Simulation summary

DFT-r2SCAN gives orthorhombic Fe3Zn13 (Amm2) a shortest Fe–Fe bond length of 2.48 Å, a nearest-neighbour bond length d(Fe–Zn) of 2.57 Å and a shortest Zn–Zn bond length of 2.60 Å.